* NiAl (nickel monoaluminide) (Pm-3m, cubic), silver atoms randomly occupying aluminum lattice sites, Al-site fraction 6%, overall site fraction 2.8/100: DFT (PBEsol) d_min(Ag–Ag) 2.83 Å, d_min(Ag–Al) 2.74 Å, d_min(Ag–Ni) 2.53 Å, d_min(Al–Al) 2.80 Å, d_min(Al–Ni) 2.37 Å, d_min(Ni–Ni) 2.68 Å
* Cu (Fm-3m), randomly placed Ag atoms on Cu sites, 12.0 per 100 lattice sites: DFT (PBEsol) d_min(Ag–Ag) 2.62 Å, d_min(Ag–Cu) 2.53 Å, d_min(Cu–Cu) 2.42 Å